Formula & Symmetry & Case & Theory & Elastic shear modulus [GPa] & Young's modulus [GPa] \\
\hline
tetragonal yttrium magnesium silicide YMgSi & #139 & - & r2SCAN & 57 & 135 \\
trigonal Gd$_{4}$NH$_{4}$ & #164 & - & r2SCAN & 33.3 & 87 \\
HfCdAs2 & P-4m2 & - & r2SCAN & 14 & 39 \\
tetragonal Na$_{3}$BeICl$_{4}$ & #129 & - & PBE & 9.7 & 25 \\
orthorhombic silver gold mercury phosphide AgAuHgP$_{2}$ & #63 & - & r²SCAN+rVV10 & 20.6 & 56.7 \\
orthorhombic TaPt intermetallic & #63 & - & PBE & 56.3 & 156 \\
orthorhombic niobium ruthenium germanide NbRuGe & #62 & no spin & r2SCAN & 81 & 217 \\
tetragonal LuRhIn$_{5}$ intermetallic & #123 & - & r2SCAN & 36.1 & 94 \\
rhombohedral BaZn(CO$_{3}$)$_{2}$ & #166 & - & r2SCAN & 28 & 76 \\
hexagonal palladium niobium sulfide PdNbS$_{2}$ & #194 & - & r2SCAN & 46 & 123 \\
orthorhombic K$_{2}$SiAs$_{2}$ & #72 & - & r²SCAN+rVV10 & 12 & 31 \\
MoSi2-type OsAl$_{2}$ & - & - & PBE & 142 & 341 \\